Simulation summary

r²SCAN run on rhombohedral ordered Sr₀.₅Ca₀.₅O (R-3m, no. 166), +2% (0001) biaxial strain, out-of-plane dimension fixed finished: mean electron effective mass = 0.55 m_e
rVV10 run on tetragonal carbon dioxide (P4₂/mnm, no. 136), pressurized to 2 GPa finished: mean electron effective mass = 0.76 m_e
HSE06+D3 run on monoclinic C₂H₆Zn (P2₁/c, no. 14) (remark: doubtful) finished: mean electron effective mass = 1.35 m_e
vdW-DF3-opt2 run on triclinic C₁₂H₁₆NiO₂S₈ (P-1, no. 2) finished: mean electron effective mass = 2.47 m_e
BLYP run on rhombohedral HgAl₄As₄Se (R3m, no. 160), keeping the HgGa₄As₄Se lattice finished: mean electron effective mass = 0.11 m_e
HSE06+D3 run on C2H10BN (P21/c), at 1.5 GPa (remark: doubtful) finished: mean electron effective mass = 1.89 m_e
HSE06+D3 run on monoclinic C₅H₅FBrN (P2₁/m, no. 11), pressurized to 3 GPa finished: mean electron effective mass = 1.60 m_e
r²SCAN run on YHf2NbO8 (I-4m2) (remark: doubtful: the result may have an error that comes from the set-up or the analysis) finished: mean electron effective mass = 0.98 m_e
v2-sregTM run on Nb2MoO8 (Cmm2), on the lattice of V2MoO8 finished: mean electron effective mass = 0.91 m_e
optB88-vdW run on double perovskite LiLa₂NbO₆, uniaxial strain ε = +1% along [001] finished: mean electron effective mass = 2.03 m_e
r²SCAN run on monoclinic ordered Sc₀.₅Al₀.₂₅Ga₀.₂₅N (Pm, no. 6), pressurized to 20 GPa finished: mean electron effective mass = 0.61 m_e
r²SCAN run on monoclinic Cu₂CdSiS₂Se₂ (C2, no. 5), shear strain of +0.75% between the [100] and [010] directions finished: mean electron effective mass = 0.16 m_e
r²SCAN run on LiAlS2 (R-3m) finished: mean electron effective mass = 0.52 m_e
GLLB-SC run on spinel cadmium indate, pressurized to 4 GPa finished: mean electron effective mass = 0.25 m_e
r²SCAN+rVV10 run on trigonal ZrPt₂S₄Se₂ (P3m1, no. 156) finished: mean electron effective mass = 0.54 m_e
BLYP run on high tridymite (silica) finished: mean electron effective mass = 0.61 m_e; vs expt.: SiO2 (amorphous): electron mass 0.5 m_e (film, tunnelling effective mass, thermally grown thin oxide, Fowler-Nordheim tunnelling)
rev-vdW-DF2 run on trigonal Ga₃Se₂S (P3m1, no. 156), +1.5% (0001) biaxial strain, out-of-plane dimension fixed finished: mean electron effective mass = 0.12 m_e
LMBJ run on Zn2HgS2Te (I-4m2), at 6 GPa finished: mean electron effective mass = 0.21 m_e
PBEsol run on trigonal AgScSe₂ (P3m1, no. 156) finished: mean electron effective mass = 0.77 m_e
r²SCAN+rVV10 run on monoclinic In₂PbCl₂Br₂ (C2/m, no. 12) finished: mean electron effective mass = 0.68 m_e
rev-vdW-DF2 run on InS (P63/mmc), at 4 GPa finished: mean electron effective mass = 0.13 m_e; vs expt.: InS (orthorhombic, Pnnm) at ambient pressure: electron mass 0.4 m_e
HSE03 run on NaO (Cmce) finished: mean electron effective mass = 0.90 m_e
r²SCAN run on monoclinic ordered LiSn₀.₅Ge₀.₅Se₂ (Cm, no. 8) finished: mean electron effective mass = 0.44 m_e
r²SCAN+D3(BJ) run on monoclinic hexaiodobenzene (P2₁/c, no. 14), (001) plane strained biaxially by -1.5% finished: mean electron effective mass = 0.63 m_e